1. tetragonal Zr4Ag(101) slab (space group I4/m), 3.6 Å film: r²SCAN average DOS within approximately ±0.2 eV of the Fermi level 1.691 states/eV per atom